DFT results

crystal; symmetry; system; method; result
FeCrO(PO4); Pnma; -; r2SCAN+U; "O₂ evolution overvoltage 0.80 V; free energy change from *OH to *O 1.33 eV; OH* binding free energy ΔG_OH 0.45 eV; absolute difference between 1.6 eV and the free energy change of the OH-to-O step 0.27 eV"
NiCr2O4; P43212; -; r2SCAN+U; "O₂ evolution overvoltage 0.78 V; free energy change from *OH to *O 0.93 eV; OH* binding free energy ΔG_OH 0.63 eV"
olivine MgMnGeO₄; -; u: Mn 0; r2SCAN+U with 0 eV on Mn; "O₂ evolution overvoltage 0.45 V; free energy change from *OH to *O 1.43 eV; OH* binding free energy ΔG_OH 0.14 eV"
BaSrCoUO6; P-1; -; r2SCAN+U; "O₂ evolution overvoltage 0.48 V; free energy change from *OH to *O 1.70 eV; OH* binding free energy ΔG_OH 0.20 eV; absolute difference between 1.6 eV and the free energy change of the OH-to-O step 0.10 eV"
CrVO₃; R-3; -; r2SCAN+U; "O₂ evolution overvoltage 0.55 V; free energy change from *OH to *O 1.08 eV; OH* binding free energy ΔG_OH 0.29 eV"
spinel MnRh₂O₄; -; face: (1 0 0); r2SCAN+U; "O₂ evolution overvoltage 0.71 V; free energy change from *OH to *O 1.39 eV; OH* binding free energy ΔG_OH 0.07 eV"
ZnFeCr₄O₈; F222; -; r2SCAN+U; "O₂ evolution overvoltage 0.59 V; free energy change from *OH to *O 1.08 eV; OH* binding free energy ΔG_OH 0.50 eV; absolute difference between 1.6 eV and the free energy change of the OH-to-O step 0.52 eV"
brannerite-type MnV2O6; C2/m; face: (1 0 -1); r2SCAN+U; "O₂ evolution overvoltage 0.88 V; free energy change from *OH to *O 2.11 eV; OH* binding free energy ΔG_OH 1.49 eV"
tusionite (MnSn(BO₃)₂); -; face: (1 0 4); r2SCAN+U; "O₂ evolution overvoltage 1.11 V; free energy change from *OH to *O 2.34 eV; OH* binding free energy ΔG_OH 1.23 eV"
MgFeTa4O12; Cmmm; -; r2SCAN; "O₂ evolution overvoltage 0.57 V; free energy change from *OH to *O 1.74 eV; OH* binding free energy ΔG_OH 0.30 eV"